Calculated properties

We ran PBE on Nb2Se3 (space group P21/m) and found that its electronic DOS in a window of about ±0.2 eV centered on the Fermi energy is 0.493 states/eV per atom.

We ran PBEsol on IrPtO₄ (space group P3̄m1, trigonal) (biaxially strained by +1.6% in the (0001) plane) and found that its electronic DOS in a window of about ±0.2 eV centered on the Fermi energy is 0.460 states/eV per atom.

We ran LDA on NbWS₃Te (space group P3m1, trigonal) (biaxially strained by -1.6% in the (0001) plane) and found that its electronic DOS in a window of about ±0.2 eV centered on the Fermi energy is 0.463 states/eV per atom.

We ran PBE on a sheet of W2NbS5Se and found that its electronic DOS in a window of about ±0.2 eV centered on the Fermi energy is 0.354 states/eV per atom.

When GaAlNAs (space group Pmc2₁, orthorhombic) (constrained to the GaAlNP lattice) is calculated with PBEsol, the electronic DOS in a window of about ±0.2 eV centered on the Fermi energy is 0.062 states/eV per atom.

When D03 Ni₃Sn is calculated with r2SCAN+rVV10, the electronic DOS in a window of about ±0.2 eV centered on the Fermi energy is 0.702 states/eV per atom and the Fermi velocity averaged over the Fermi surface is 4.738 10⁵ m/s.

When FeCl2 (space group Fm-3m) is calculated with r2SCAN+rVV10 (remark: not the ground state; doubtful: the average over energy may be far from the value at the Fermi level itself, and can even change the other way), the electronic DOS in a window of about ±0.2 eV centered on the Fermi energy is 1.769 states/eV per atom.

When InAgTe₂ (space group P4̄2₁m, tetragonal) is calculated with LDA (remark: doubtful), the electronic DOS in a window of about ±0.2 eV centered on the Fermi energy is 0.287 states/eV per atom.